compound & case & method & remark & energy of mixing from TiSSe and TiSTe as such sheets [meV/atom] \\
\hline
Ti4S4Te3Se & sheet & PBEsol & doubtful: the cell and its end members may not have kept one structure & -1.786 \\